DFT results

r²SCAN gives Rb2SnBr2Cl4 [I4/mmm] a formation energy of -1.68 eV per atom.